DFT results

r2SCAN run on Cu-Ag-Zn compound CuAg3Zn12 (space group P4/mmm) (remark: metallic, and in good metals electrons carry most of the heat) finished: K/G = 3.40, compressional wave velocity = 4.09 km s⁻¹, shear wave velocity = 1.88 km s⁻¹, Debye sound velocity v_D = 2.12 km s⁻¹, T_D = 259 K, minimum phonon thermal conductivity = 0.74 W m-1 K-1
r2SCAN run on SrAl2TeO6 (space group C2/c) finished: K/G = 1.61, compressional wave velocity = 5.64 km s⁻¹, shear wave velocity = 3.29 km s⁻¹, Debye sound velocity v_D = 3.65 km s⁻¹, T_D = 451 K, minimum phonon thermal conductivity = 1.2 W m-1 K-1
r2SCAN+rVV10 run on CH4CsN3 (caesium guanidinate) (space group Pnma) finished: K/G = 2.36, compressional wave velocity = 3.70 km s⁻¹, shear wave velocity = 1.93 km s⁻¹, Debye sound velocity v_D = 2.16 km s⁻¹, T_D = 290 K, minimum phonon thermal conductivity = 0.86 W m-1 K-1
r2SCAN+U run on SrNiF5 (space group P21/c) finished: K/G = 1.67, compressional wave velocity = 4.29 km s⁻¹, shear wave velocity = 2.47 km s⁻¹, Debye sound velocity v_D = 2.75 km s⁻¹, T_D = 350 K, minimum phonon thermal conductivity = 0.94 W m-1 K-1
r2SCAN run on Sc-Ir-Au compound Sc3Ir2Au (space group P4/mmm) (remark: metallic, and in good metals electrons carry most of the heat) finished: K/G = 2.37, compressional wave velocity = 4.57 km s⁻¹, shear wave velocity = 2.37 km s⁻¹, Debye sound velocity v_D = 2.65 km s⁻¹, T_D = 304 K, minimum phonon thermal conductivity = 0.77 W m-1 K-1
r2SCAN run on Sc2Ni4Pd2B (space group P4/mmm) (remark: metallic, and in good metals electrons carry most of the heat) finished: K/G = 3.06, compressional wave velocity = 5.58 km s⁻¹, shear wave velocity = 2.66 km s⁻¹, Debye sound velocity v_D = 2.99 km s⁻¹, T_D = 380 K, minimum phonon thermal conductivity = 1.1 W m-1 K-1
r2SCAN run on Ca2Cu3GaGe4 (calcium copper gallium germanide) (space group P-4m2) (remark: metallic, and in good metals electrons carry most of the heat) finished: K/G = 1.98, compressional wave velocity = 4.87 km s⁻¹, shear wave velocity = 2.67 km s⁻¹, Debye sound velocity v_D = 2.98 km s⁻¹, T_D = 341 K, minimum phonon thermal conductivity = 0.84 W m-1 K-1
r2SCAN+rVV10 run on Sr2Zn2Sb3 (space group C2/m) finished: K/G = 1.65, compressional wave velocity = 3.81 km s⁻¹, shear wave velocity = 2.21 km s⁻¹, Debye sound velocity v_D = 2.45 km s⁻¹, T_D = 239 K, minimum phonon thermal conductivity = 0.49 W m-1 K-1
r2SCAN run on ZrFe2SiC (space group Cmcm) (remark: metallic, and in good metals electrons carry most of the heat) finished: K/G = 2.07, compressional wave velocity = 6.74 km s⁻¹, shear wave velocity = 3.66 km s⁻¹, Debye sound velocity v_D = 4.08 km s⁻¹, T_D = 523 K, minimum phonon thermal conductivity = 1.4 W m-1 K-1
r2SCAN run on Ca3Ag2Ga4 (space group C2/m) (remark: metallic, and in good metals electrons carry most of the heat) finished: K/G = 1.56, compressional wave velocity = 4.38 km s⁻¹, shear wave velocity = 2.58 km s⁻¹, Debye sound velocity v_D = 2.85 km s⁻¹, T_D = 305 K, minimum phonon thermal conductivity = 0.68 W m-1 K-1
r2SCAN run on Tb-Pt-Sn compound TbPtSn (space group P-62m) (remark: metallic, and in good metals electrons carry most of the heat) finished: K/G = 2.02, compressional wave velocity = 4.06 km s⁻¹, shear wave velocity = 2.22 km s⁻¹, Debye sound velocity v_D = 2.47 km s⁻¹, T_D = 264 K, minimum phonon thermal conductivity = 0.61 W m-1 K-1
r2SCAN+rVV10 run on La6P5Se (space group C2/m) (remark: metallic, and in good metals electrons carry most of the heat) finished: K/G = 1.65, compressional wave velocity = 5.16 km s⁻¹, shear wave velocity = 2.99 km s⁻¹, Debye sound velocity v_D = 3.32 km s⁻¹, T_D = 326 K, minimum phonon thermal conductivity = 0.68 W m-1 K-1
r2SCAN+U run on NiCoFeO4 (nickel cobalt iron oxide) (space group Imma) finished: K/G = 2.51, compressional wave velocity = 7.32 km s⁻¹, shear wave velocity = 3.74 km s⁻¹, Debye sound velocity v_D = 4.19 km s⁻¹, T_D = 582 K, minimum phonon thermal conductivity = 1.8 W m-1 K-1
r2SCAN run on ordered Mg0.5Cd0.5S (space group P1) finished: K/G = 3.05, compressional wave velocity = 4.81 km s⁻¹, shear wave velocity = 2.30 km s⁻¹, Debye sound velocity v_D = 2.58 km s⁻¹, T_D = 269 K, minimum phonon thermal conductivity = 0.64 W m-1 K-1
r2SCAN run on Mg-Pd-Pt-Ag compound Mg4Pd2PtAg (space group R-3m) (remark: metallic, and in good metals electrons carry most of the heat) finished: K/G = 3.28, compressional wave velocity = 4.23 km s⁻¹, shear wave velocity = 1.97 km s⁻¹, Debye sound velocity v_D = 2.22 km s⁻¹, T_D = 261 K, minimum phonon thermal conductivity = 0.71 W m-1 K-1
r2SCAN run on SrCaGe (strontium calcium germanide) (space group P-62m) finished: K/G = 1.38, compressional wave velocity = 4.44 km s⁻¹, shear wave velocity = 2.70 km s⁻¹, Debye sound velocity v_D = 2.98 km s⁻¹, T_D = 283 K, minimum phonon thermal conductivity = 0.56 W m-1 K-1
r2SCAN+rVV10 run on C11H15Cl2NO2 (space group P21) finished: K/G = 2.55, compressional wave velocity = 3.53 km s⁻¹, shear wave velocity = 1.79 km s⁻¹, Debye sound velocity v_D = 2.01 km s⁻¹, T_D = 280 K, minimum phonon thermal conductivity = 0.87 W m-1 K-1
r2SCAN+rVV10 run on C14H9ClN2 (space group P21) finished: K/G = 2.20, compressional wave velocity = 3.77 km s⁻¹, shear wave velocity = 2.01 km s⁻¹, Debye sound velocity v_D = 2.24 km s⁻¹, T_D = 310 K, minimum phonon thermal conductivity = 0.93 W m-1 K-1
r2SCAN run on Ga4SnS7 (space group Pc) finished: K/G = 1.68, compressional wave velocity = 4.10 km s⁻¹, shear wave velocity = 2.36 km s⁻¹, Debye sound velocity v_D = 2.62 km s⁻¹, T_D = 273 K, minimum phonon thermal conductivity = 0.60 W m-1 K-1
r2SCAN+rVV10 run on NH4La(C2O4)(SO4)·H2O (space group P21/c) finished: K/G = 2.89, compressional wave velocity = 4.72 km s⁻¹, shear wave velocity = 2.30 km s⁻¹, Debye sound velocity v_D = 2.58 km s⁻¹, T_D = 355 K, minimum phonon thermal conductivity = 1.1 W m-1 K-1
r2SCAN run on CaLaNi2Si4 (calcium lanthanum nickel silicide) (space group Amm2) (remark: metallic, and in good metals electrons carry most of the heat) finished: K/G = 1.65, compressional wave velocity = 6.30 km s⁻¹, shear wave velocity = 3.65 km s⁻¹, Debye sound velocity v_D = 4.05 km s⁻¹, T_D = 465 K, minimum phonon thermal conductivity = 1.1 W m-1 K-1
r2SCAN run on Ba6Cu3N5 (space group P42mc) finished: K/G = 2.85, compressional wave velocity = 3.75 km s⁻¹, shear wave velocity = 1.83 km s⁻¹, Debye sound velocity v_D = 2.06 km s⁻¹, T_D = 217 K, minimum phonon thermal conductivity = 0.52 W m-1 K-1
r2SCAN run on NbVPd4 (space group C2/m) (remark: metallic, and in good metals electrons carry most of the heat) finished: K/G = 2.71, compressional wave velocity = 5.22 km s⁻¹, shear wave velocity = 2.60 km s⁻¹, Debye sound velocity v_D = 2.91 km s⁻¹, T_D = 351 K, minimum phonon thermal conductivity = 0.95 W m-1 K-1
r2SCAN run on Ti-Ta-Rh-Au compound TiTaRhAu (space group P4mm) (remark: metallic, and in good metals electrons carry most of the heat) finished: K/G = 2.66, compressional wave velocity = 4.60 km s⁻¹, shear wave velocity = 2.30 km s⁻¹, Debye sound velocity v_D = 2.59 km s⁻¹, T_D = 303 K, minimum phonon thermal conductivity = 0.80 W m-1 K-1
r2SCAN+rVV10 run on KPb2Cl5 (potassium lead chloride) (space group P21/c) finished: K/G = 2.15, compressional wave velocity = 3.11 km s⁻¹, shear wave velocity = 1.67 km s⁻¹, Debye sound velocity v_D = 1.86 km s⁻¹, T_D = 185 K, minimum phonon thermal conductivity = 0.40 W m-1 K-1
r2SCAN+rVV10 run on Ba-Pt-Al compound BaPtAl (space group P4/nmm) (remark: metallic, and in good metals electrons carry most of the heat) finished: K/G = 1.75, compressional wave velocity = 2.28 km s⁻¹, shear wave velocity = 1.30 km s⁻¹, Debye sound velocity v_D = 1.45 km s⁻¹, T_D = 145 K, minimum phonon thermal conductivity = 0.31 W m-1 K-1
r2SCAN run on Sc3TeSe (space group P21/m) (remark: metallic, and in good metals electrons carry most of the heat) finished: K/G = 2.13, compressional wave velocity = 4.78 km s⁻¹, shear wave velocity = 2.57 km s⁻¹, Debye sound velocity v_D = 2.87 km s⁻¹, T_D = 302 K, minimum phonon thermal conductivity = 0.69 W m-1 K-1
r2SCAN run on La-Hf-Rh compound LaHf2Rh2 (space group I4/mmm) (remark: metallic, and in good metals electrons carry most of the heat) finished: K/G = 4.06, compressional wave velocity = 3.80 km s⁻¹, shear wave velocity = 1.64 km s⁻¹, Debye sound velocity v_D = 1.85 km s⁻¹, T_D = 196 K, minimum phonon thermal conductivity = 0.50 W m-1 K-1
r2SCAN run on BaAg3Ge (barium silver germanide) (space group I4mm) (remark: metallic, and in good metals electrons carry most of the heat) finished: K/G = 3.37, compressional wave velocity = 3.30 km s⁻¹, shear wave velocity = 1.52 km s⁻¹, Debye sound velocity v_D = 1.72 km s⁻¹, T_D = 177 K, minimum phonon thermal conductivity = 0.43 W m-1 K-1
r2SCAN run on rocksalt lithium chloride (space group Fm-3m) finished: K/G = 1.46, compressional wave velocity = 5.63 km s⁻¹, shear wave velocity = 3.37 km s⁻¹, Debye sound velocity v_D = 3.73 km s⁻¹, T_D = 434 K, minimum phonon thermal conductivity = 1.1 W m-1 K-1 [observed: longitudinal speed of sound = 5.256 km/s (rock salt, 295 K, Hill average of measured single-crystal constants, ultrasonic pulse), transverse speed of sound = 3.108 km/s (rock salt, 300 K, Hill average of measured single-crystal constants, ultrasonic pulse), Debye temperature = 422 K (calorimetric, low-temperature limit)]
r2SCAN run on Y2Mg (space group Cmcm) (remark: metallic, and in good metals electrons carry most of the heat) finished: K/G = 2.09, compressional wave velocity = 4.28 km s⁻¹, shear wave velocity = 2.32 km s⁻¹, Debye sound velocity v_D = 2.59 km s⁻¹, T_D = 249 K, minimum phonon thermal conductivity = 0.52 W m-1 K-1
r2SCAN+U run on NiB4O7 (space group Cmcm) finished: K/G = 1.59, compressional wave velocity = 10.5 km s⁻¹, shear wave velocity = 6.11 km s⁻¹, Debye sound velocity v_D = 6.78 km s⁻¹, T_D = 1033 K, minimum phonon thermal conductivity = 3.3 W m-1 K-1